Computed values

DFT (r2SCAN) run on tetragonal In2 Sb1 Zr1 (space group P4mm, #99) finished: formation energy = -0.32 eV per atom
DFT (r2SCAN) run on tetragonal In1 Sc2 Y1 (space group P4/mmm, #123) finished: formation energy = -0.34 eV per atom